DFT results

r2SCAN gives an In atom (bonded to 6 O; 3.17 Å from the defect) at an O vacancy holding two H (charge +2; as one H on metal and a hydroxyl; the missing O was bonded to 2 In and 1 Zn; nearest metals In at 2.0 Å, In at 2.1 Å, Zn at 2.3 Å, In at 3.2 Å and Zn at 3.3 Å) in amorphous oxide with a metal composition of In:Ga:Zn = 5:1:3 (remark: such values missed their lab check, which had only other elements; a learned potential made the glass) a nuclear quadrupole interaction constant C_Q(¹¹⁵In) of 102 MHz and a η (EFG) of 0.85.